formula  symmetry  system  method  remark  diffusion barrier along [001] without ZPE correction [eV]  Em along [001] (incl. r2SCAN ZPE) [eV]
TaN  P-62m  I migration by the interstitial mechanism, at rest I takes a site of N and pushes that atom out  PBEsol on rescaled r2SCAN geometries  not checked against measurements; the small cell strains the interstitial, raising its energy; the small cell strains the saddle, raising its energy; a lower path may have been missed  3.71  3.70